Zn5S2SeTe2 [R3m, no. 160] by r²SCAN -> cell parameter a 4.061 Å, lattice parameter c 49.76 Å, crystal density 5.083 g cm⁻³, mean distance to the closest neighbouring atom 2.440 Å
Sr3As2 [P-3m1, no. 164], lattice fixed to that of Sr3P2 by vdW-DF3-opt2 -> computed E_g 0.49 eV